First-principles data

When Cd4BeS5 [I-4] (pressure: 0.5 GPa) is calculated with r2SCAN, the lowest zone-center optical phonon frequency (negative if imaginary) is 62.61 1/cm, the relative permittivity εr (electronic contribution, averaged over directions) is 5.455, the isotropically averaged refractive index n(λ → ∞) is 2.336 and the birefringence (ne − no) is 0.009. When VK2I3F [Immm] is calculated with PET-OMat-S (machine-learned potential), the lowest zone-center optical phonon frequency (negative if imaginary) is 31.44 1/cm. We ran rVV10 on InGaSSe [P63mc] and found that its lowest zone-center optical phonon frequency (negative if imaginary) is 17.54 1/cm. We ran r2SCAN on MgZnSSe [R3m] (+3% biaxial strain in the (10-10) plane, other dimensions held) and found that its lowest zone-center optical phonon frequency (negative if imaginary) is 44.30 1/cm, its relative permittivity εr (electronic contribution, averaged over directions) is 4.934 and its isotropically averaged refractive index n(λ → ∞) is 2.221. We ran HSE06 on ScInS2 [P63/mmc] and found that its lowest zone-center optical phonon frequency (negative if imaginary) is 31.32 1/cm. We ran r²SCAN+D3(BJ) on titanium dioxide [R3m] (at the lattice parameters of MoO2) and found that its lowest zone-center optical phonon frequency (negative if imaginary) is -224.9 1/cm. We ran HSE06+D3 on trifluorosilane [Cmc21] (pressure: 3 GPa) and found that its lowest zone-center optical phonon frequency (negative if imaginary) is 60.48 1/cm. We ran HSE06 on Tl3SO4F [P-43m] (on the lattice of Cs3SO4F) and found that its lowest zone-center optical phonon frequency (negative if imaginary) is -99.99 1/cm. When AuAgPt2 [P2/m] (-1% isotropic strain within the (001) plane) is calculated with r2SCAN, the lowest zone-center optical phonon frequency (negative if imaginary) is 63.11 1/cm. When Hg2InAlBr4 [P1] (on the lattice of Hg2InAlCl4) is calculated with r2SCAN, the lowest zone-center optical phonon frequency (negative if imaginary) is 13.36 1/cm, the relative permittivity εr (electronic contribution, averaged over directions) is 5.820 and the isotropically averaged refractive index n(λ → ∞) is 2.413. When AlB2-type calcium disilicide (pressure: 10 GPa) is calculated with r2SCAN, the lowest zone-center optical phonon frequency (negative if imaginary) is 82.59 1/cm. We ran HSE06 on In3Pd2 [P-3m1] (uniaxial [11-20] strain of +2%) and found that its lowest zone-center optical phonon frequency (negative if imaginary) is 84.50 1/cm.